First-principles data

At the r2SCAN+rVV10 level, a C-on-N substitution in Hf4ZnN2S (P-6m2) (1 of 8 replaced) shows a substitution energy of 0.99 eV. According to HSE06, a Pb-on-Al substitution in Ti2IrPtCu2Al2 (P-4m2) (1 of 8 replaced) has a substitution energy of 2.00 eV. According to vdW-DF-cx, a Cu-on-Cr substitution in intermetallic Cr2Ir (Fd-3m) (1 of 16 replaced) (remark: doubtful: it includes the strain energy of another functional's geometry) has a substitution energy of 1.16 eV. According to AM05, a P-on-N substitution in barium gold nitride (Ba8AuN2) (P-1) (1 of 6 replaced) (remark: doubtful: it includes the strain energy of another functional's geometry) has a substitution energy of -0.23 eV. At the LDA level, an Au-on-Pt substitution (site 2 of 2) in magnesium scandium platinum silicide (MgScPt4Si2) (Amm2) (1 of 12 replaced) (remark: doubtful: it includes the strain energy of another functional's geometry) shows a substitution energy of 0.93 eV. At the r2SCAN level, a Pd-on-Ir substitution in intermetallic CrIr (P-6m2) (1 of 18 replaced) shows a substitution energy of 1.03 eV. At the SevenNet-l3i5 (machine-learned potential) level, a Sr-on-Sc substitution in 2H-ScCuO2 (1 of 8 replaced) shows a substitution energy of 3.04 eV. At the r2SCAN level, Zn substituting for Pd (next to 11 Ag and 1 Pd) in Pd3Ag13 (Amm2) (1 in 6) shows a substitution energy of 0.29 eV.